We ran HSE06 on r²SCAN+rVV10 geometries on Mg-doped polar orthorhombic ZrO2 (Pca2₁) with Mg on 6.25% of cation sites and charge-compensating vacancies on 3.12% of O sites ((111) film at 0% biaxial strain, one quasi-random Zr30Mg2O62 cell, uniform polarization reversal with oxygen crossing the cation planes, through Pbcm) (remark: not checked against measurements) and found that its polarization reversal barrier is 178.0 meV per formula unit.
We ran HSE06 on a lanthanum–fluorine defect pair (La_Zr–F_O) in ordered Hf0.5Zr0.5O2 (Pc) (polar orthorhombic phase, Hf and Zr in alternate (001) planes, charge -1, spin 1/2, on the O site with 1 Hf and 2 Zr at a mean 2.11 Å, about C1 symmetry, nucleus: O with 2 Zr at 2.01 to 2.21 Å and 1 Hf at 2.08 Å, 2.21 Å from the atom with the most spin) (remark: this charge is never the stable one) and found that its principal component of A(¹⁷O) with the smallest absolute value is -0.34 MHz, its ¹⁷O A-tensor eigenvalue of intermediate magnitude is -0.79 MHz, its oxygen-17 hyperfine interaction tensor eigenvalue farthest from zero is -10.9 MHz and its core contribution to the ¹⁷O Fermi contact term is 1.86 MHz.
When the band of the Zr-O stretch of OH bonded to Zr (mixed with the bend of OH bonded to Zr; 2 modes per cell) at the reacting site before the step Zr-O-H* + HfCl4 → Zr-O-HfCl3* + HCl (earlier: ZrCl4 binds at O-H and loses Cl as HCl, then H2O replaces the grafted group's Cl with OH, releasing HCl (three times)) on OH-terminated α-cristobalite SiO2(101) with 4.9 single Si-OH groups per nm² (1.6 nm² cell) is calculated with rev-vdW-DF2, the average bond length for the stretching mode is 2.043 Å.
When the gas-phase oxidative addition Pt(acac)2 + CH3CH2I → Pt(C2H5)(acac)2I (acac: acetylacetonate) is calculated with transition-state theory with Eckart tunneling on ωB97M-V//ωB97X-D3(BJ) (remark: this method missed its lab check on rates; may be far slower at low pressure; backside and radical paths weren't searched), the log10 of the high-pressure-limit rate constant (cm³ molecule⁻¹ s⁻¹) at 100 °C is -39.0, the log10 of the high-pressure-limit rate constant (cm³ molecule⁻¹ s⁻¹) at 200 °C is -33.8, the log10 of the high-pressure-limit rate constant (cm³ molecule⁻¹ s⁻¹) at 300 °C is -30.4 and the log10 of the high-pressure-limit rate constant (cm³ molecule⁻¹ s⁻¹) at 400 °C is -28.0.
When an ordered monolayer of the amine C10H6F17N (R-NH2 → RNH2*, R = 1H,1H,2H,2H-perfluorodecyl) on bare wurtzite ZnO(10-10) (1.99 molecules per nm², 1 per cell) is calculated with optB88-vdW on rev-vdW-DF2 geometries (remark: this kind of calculation missed its lab check; such changes were mostly too negative), the change in work function after coating, taken as the vacuum-level step with band bending neglected is -1.17 eV.
When the reaction Ir(EtCp)(cod)* → Ir(cyclo[CCH2CH2CHCHCH2CH2CH])(EtCp)* + H* on Ir(211) precovered with 1.1 (EtCp) per nm² (1.82 nm² cell, cod: 1,5-cyclooctadiene) is calculated with r²SCAN+rVV10//rev-vdW-DF2 (remark: the same calculation in rev-vdW-DF2 missed its lab check on clean surfaces' barriers; the layer rearranges into a higher form than its reference, and a lower one may exist; an adsorbate's ring lies on the surface, and has nearly left its metal; the barrier may be far too high, as the path may not begin at the reactant's lowest pose; the search may have missed a lower arrangement of the layer), the activation energy (Ea) relative to the adsorbed reactant state is 0.76 eV.
When an O atom (bonded to 4 In; 3.51 Å from the defect) at an O vacancy (charge +2; the missing O was bonded to 4 In; nearest metals In at 2.5 Å, In at 2.6 Å, In at 2.7 Å, In at 2.8 Å and Ga at 2.9 Å) in amorphous ternary oxide containing indium and gallium in a mole ratio of 3 to 1 is calculated with r2SCAN (remark: not checked against measurements; a learned potential made the glass; without the cell's charged background, about 0.2 eV higher per unit of positive charge; with the core hole its sign may differ), the initial-state O 1s binding energy relative to the average for oxygen in the defect-free film is 0.14 eV and the O 1s binding energy shift without final-state effects, relative to the same atom in the absence of the defect is 0.01 eV.
We ran PBEsol on HSE06 geometries on substitutional potassium on the gallium site (K_Ga) in β-gallium oxide (charge +1, spin 3/2, on the Ga site with 4 O at a mean 1.84 Å, about C1 symmetry, nucleus: O with 2 Ga at 1.86 to 1.88 Å and 1 K at 2.31 Å, 3.84 Å from the atom with the most spin) (remark: a lower, rearranged state exists; the sign means little, as η is near 1) and found that its quadrupolar coupling constant χ of oxygen-17 is 9.63 MHz.